According to r²SCAN's bands fitted to HSE06's (with spin-orbit coupling), CaPb2O3 (Pnma, orthorhombic) has a band gap of the bands used, in HSE06 with spin-orbit coupling of 2.39 eV.
At the r²SCAN's bands fitted to HSE06's (with spin-orbit coupling) level, BaAg2SnS4 (I222, orthorhombic) shows a band gap of the bands used, in HSE06 with spin-orbit coupling of 1.32 eV.
At the r²SCAN's bands fitted to HSE06's (with spin-orbit coupling) level, CsCd4P3 (P4/mmm, tetragonal) shows a band gap of the bands used, in HSE06 with spin-orbit coupling of 1.20 eV.
According to r²SCAN's bands fitted to HSE06's (with spin-orbit coupling), AgCuCdSiSe4 (I-4, tetragonal) has a band gap of the bands used, in HSE06 with spin-orbit coupling of 1.32 eV.
At the r²SCAN's bands fitted to HSE06's (with spin-orbit coupling) level, CuHg2AlTe4 (Pmn2_1, orthorhombic) shows a band gap of the bands used, in HSE06 with spin-orbit coupling of 0.80 eV.
According to r²SCAN's bands fitted to HSE06's (with spin-orbit coupling), Li2CuSb (F-43m, cubic) has a band gap of the bands used, in HSE06 with spin-orbit coupling of 0.75 eV.
At the r²SCAN's bands fitted to HSE06's (with spin-orbit coupling) level, half-Heusler ScNiBi (F-43m, cubic) shows a band gap of the bands used, in HSE06 with spin-orbit coupling of 0.19 eV.
At the r²SCAN's bands fitted to HSE06's (with spin-orbit coupling) level, zinc-blende GaAs (F-43m) shows a band gap of the bands used, in HSE06 with spin-orbit coupling of 1.26 eV.
At the r²SCAN's bands fitted to HSE06's (with spin-orbit coupling) level, PbAl2Te4 (P4/nbm, tetragonal) shows a band gap of the bands used, in HSE06 with spin-orbit coupling of 1.19 eV.
According to r²SCAN's bands fitted to HSE06's (with spin-orbit coupling), Cu2ZnSiTeS3 (Cm, monoclinic) has a band gap of the bands used, in HSE06 with spin-orbit coupling of 1.85 eV.
At the r²SCAN's bands fitted to HSE06's (with spin-orbit coupling) level, HfGeO3 (R-3, rhombohedral) shows a band gap of the bands used, in HSE06 with spin-orbit coupling of 3.25 eV.
According to r²SCAN's bands fitted to HSE06's (with spin-orbit coupling), Al2SnTe (I-42d, tetragonal) has a band gap of the bands used, in HSE06 with spin-orbit coupling of 1.46 eV.